DFT results

| formula | system | functional | remark | result |
|---|---|---|---|---|
| methylated amorphous SiO2 with 2.8 Si-CH3/nm² and 1.4 OH/nm² (model of SiOCH) | reaction O-H* + SiPh(OMe)3 → O-SiPh(OMe)2* + MeOH (SiPh(OMe)3 = trimethoxy(phenyl)silane), 1.45 nm² surface unit cell, gas-phase pressure of 10 Pa | transition-state theory on HSE06-D3(BJ)//r2SCAN+rVV10 | r2SCAN+rVV10 missed its lab check on sticking probabilities; one patch of a glass that a learned potential made; the slab may have a lower form | log10 of the net turnover frequency in s⁻¹ at 150 °C, neglecting competing reactions -6.6; log10 of the net turnover frequency in s⁻¹ at 250 °C, neglecting competing reactions -6.2; log10 of the net turnover frequency in s⁻¹ at 350 °C, neglecting competing reactions -5.9; log10 of the net turnover frequency in s⁻¹ at 450 °C, neglecting competing reactions -5.6 |
| pristine (100) surface of TiN | reaction [C6H6N]* + WCl5 → Cl* + [C6H6N]WCl4 at a full inhibitor layer of aniline (bound by aniline → C6H6N* + ½ H2; 4.5 per nm²), 1.78 nm² surface unit cell, gas-phase pressure of 10 Pa | transition-state theory on optB88-vdW//r2SCAN+rVV10 | not checked against measurements; an inhibitor lifts off the surface, over an unknown barrier; from a constrained structure, not a true saddle; in the adsorbed product the ligand only bridges to the surface; its electronic state is in doubt; the adsorbed precursor is ionized, so this holds only at about one per cell; the separated products may be too high; with estimated vibrations | log10 of the net turnover frequency in s⁻¹ at 250 °C, neglecting competing reactions 4.1; log10 of the net turnover frequency in s⁻¹ at 400 °C, neglecting competing reactions 4.0; log10 of the net turnover frequency in s⁻¹ at 550 °C, neglecting competing reactions 4.0 |
| a-HfO2 slab with 6.7 surface OH per nm² | reaction [C4H4N]* + HfCl4 → Cl* + [C4H4N]HfCl3 at a full inhibitor layer of pyrrole (bound by pyrrole + OH* → C4H4N* + H2O; 3.3 per nm²), 1.19 nm² surface unit cell, gas-phase pressure of 10 Pa | transition-state theory on r2SCAN+rVV10 | not checked against measurements; from a constrained structure, not a true saddle; in the adsorbed product the ligand only bridges to the surface; one patch of a glass that a learned potential made; other bonds change too; the products lie above the transition state; with estimated vibrations | log10 of the net turnover frequency in s⁻¹ at 150 °C, neglecting competing reactions 3.8; log10 of the net turnover frequency in s⁻¹ at 250 °C, neglecting competing reactions 3.0; log10 of the net turnover frequency in s⁻¹ at 350 °C, neglecting competing reactions 2.3 |
| bare Ru(0001) | reaction [C6H15O3Si]* + HfI4 → I* + [C6H15O3Si]HfI3* at a full inhibitor layer of trimethoxy(propyl)silane (bound by Si(nPr)(OMe)3 → SiC6H15O3* + ½ H2; 1.9 per nm²), 1.57 nm² cell, gas at 10 Pa | transition-state theory on r2SCAN+rVV10 | not checked against measurements; from a constrained structure, not a true saddle; other bonds change too; the top may be a constrained point on the way into the layer; with estimated vibrations | log10 of the net turnover frequency in s⁻¹ at 150 °C, neglecting competing reactions 3.9; log10 of the net turnover frequency in s⁻¹ at 250 °C, neglecting competing reactions 3.4; log10 of the net turnover frequency in s⁻¹ at 350 °C, neglecting competing reactions 2.8 |